Computed values

* orthorhombic Ge2 Li1 N3 in No. 36: DFT-r2SCAN formation energy -0.45 eV per atom